DFT results

With r2SCAN, we obtain for the recoil ejection of HfCl from the surface of chlorinated HfO2(-111) (monoclinic) with 2.3 terminal Cl and 6.9 bridging Cl per square nanometre (kick along the outward normal to the group HfCl as a whole with ligands that it shared with its neighbours, which has 4 Hf-O, 2 Hf-Cl and 2 Cl-Hf bonds to the surface and whose Hf lies 2.16 Å below the highest atom, 1.31 nm² cell at 0 K) a pre-kick mean Hf-O bond length to the surface of 2.05 angstrom, a pre-kick mean Hf-Cl bond length to the surface of 2.62 angstrom, a pre-kick mean Cl-Hf bond length to the surface of 3.00 angstrom, a d(Hf-Cl) within the group, prior to the kick of 2.55 angstrom, a group Bader charge q_Bader before recoil of 1.89 e and a net Bader charge of the kicked hafnium atom prior to recoil of 2.54 e.